With TM, we obtain for FeB-type manganese monoboride (space group Pnma, No. 62) (+2% equibiaxial strain in (100), other strain components zero) an electronic density of states near the Fermi level (within about 0.2 eV) of 0.358 states/eV per atom, a spin polarization near EF of 20.44 % and a largest local spin magnetic moment μ_spin of 2.085 μB.